Calculated properties

MACE-MPA-0 (machine-learned potential) gives Zn5CaO6 (P3m1) a lowest optical phonon at the zone centre (negative if imaginary) of 29.54 cm⁻¹.

PET-OMAD-S+D3(BJ) (machine-learned potential) predicts that GeS2 (Ibam) (on the lattice of SiS2) has a lowest optical phonon at the zone centre (negative if imaginary) of 84.35 cm⁻¹.

r2SCAN meta-GGA gives L12 TaIr3 (Pm-3m) (+2.25% biaxial strain in the (001) plane) a lowest optical phonon at the zone centre (negative if imaginary) of 104.9 cm⁻¹.

PET-OMat-S (machine-learned potential) predicts that Pb2MnSr (P4/nmm) has a lowest optical phonon at the zone centre (negative if imaginary) of 27.88 cm⁻¹.

SevenNet-l3i5 (machine-learned potential) predicts that CoTiSi4 (Amm2) has a lowest optical phonon at the zone centre (negative if imaginary) of 100.8 cm⁻¹.

GGA-PBE predicts that Al4Cu2NiPt (Pmmm) has a lowest optical phonon at the zone centre (negative if imaginary) of 79.47 cm⁻¹.

vdW-DF-cx predicts that Ba2OCl2 (Ibam) has a lowest optical phonon at the zone centre (negative if imaginary) of 70.92 cm⁻¹.

PET-OMat-S (machine-learned potential) predicts that Al2Ga (P-3m1) (+2.4% (0001) biaxial strain) has a lowest optical phonon at the zone centre (negative if imaginary) of 58.32 cm⁻¹.

PBE+D3(BJ) predicts that Hf2SnPtS8 (P2/m) has a lowest optical phonon at the zone centre (negative if imaginary) of 28.09 cm⁻¹.

r2SCAN meta-GGA gives Sc2RuLi (Fm-3m) a lowest optical phonon at the zone centre (negative if imaginary) of 154.9 cm⁻¹.

GGA-PBEsol predicts that BeS2 (Cccm) (+4.5% (001) biaxial strain) has a lowest optical phonon at the zone centre (negative if imaginary) of 129.0 cm⁻¹.

MACE-MPA-0 (machine-learned potential) gives Ni5Pt4Fe3 (Pmmm) a lowest optical phonon at the zone centre (negative if imaginary) of 72.98 cm⁻¹.